Computed values

Calculations on a periodic (111) heterostructure of alternating SrTiO$_3$ and SrHfO$_3$ perovskite layers (alternating layers 3 and 1 cation planes thick, mechanically free) with HSE06 on r2SCAN+rVV10 geometries (remark: not checked against measurements) yield a ΔE$_f$ w.r.t. 0.75 SrTiO$_3$ + 0.25 SrHfO$_3$ (both perovskite) of 57.8 meV per formula unit. With HSE06 on r2SCAN+rVV10 geometries, we obtain for perovskite SrTiO$_3$ with 2 Ti replaced by Hf in a supercell of 8 formula units (disorder modeled by one quasirandom supercell at zero stress) (remark: not checked against measurements) a ΔE$_f$ w.r.t. 0.75 SrTiO$_3$ + 0.25 SrHfO$_3$ (both perovskite) of 56.6 meV per formula unit.